formula	symmetry	system	method	vacuum work function [eV]
Sr3Cu2Ge3	Cmcm	(001) surface, 7.9 Å film	DFT (r2SCAN)	3.62
TaRu	Cmmm	(010) surface, 10.1 Å film	hybrid DFT (HSE06)	3.83